{"compound": "diamond cubic elemental silicon", "system": "pair made of an indium substitutional and a selenium substitutional, 0 charge state, S = 1/2, near-C3v symmetry", "method": "r2SCAN on HSE06 geometries", "remark": "probably depends on the cell's size", "integrated spin density summed over all In sites [electrons]": 0.02, "integrated spin density summed over all Se sites [electrons]": 0.03, "integrated spin density summed over all Si sites [electrons]": 0.96}
{"compound": "bixbyite diindium trioxide", "space_group": "Ia-3", "system": "pair made of a magnesium-on-indium substitution and a zirconium-on-indium substitution, +1 charge state, spin-1/2, at In sites with 6 and 6 O neighbors at average distances of 2.18 and 2.19 Å respectively, near-C1 symmetry", "method": "r2SCAN on HSE06 geometries", "integrated spin density summed over all In sites [electrons]": -0.03, "integrated spin density summed over all Mg sites [electrons]": -0.01, "integrated spin density summed over all O sites [electrons]": 1.03, "integrated spin density summed over all Zr sites [electrons]": 0.00}
{"compound": "zinc-blende indium monophosphide", "space_group": "F-43m", "system": "pair made of a phosphorus-on-indium antisite and a vacant indium site, 0 charge state, S = 1/2, symmetry close to Cs", "method": "PBEsol on HSE06 geometries", "remark": "a lower, rearranged state exists", "integrated spin density summed over all In sites [electrons]": 0.07, "integrated spin density summed over all P sites [electrons]": 0.93}
{"compound": "rutile SnO2", "space_group": "P42/mnm", "system": "In on Sn's site, charge +1, spin 1, about C2v symmetry", "method": "HSE06", "integrated spin density summed over all In sites [electrons]": -0.01, "integrated spin density summed over all O sites [electrons]": 2.04, "integrated spin density summed over all Sn sites [electrons]": -0.03}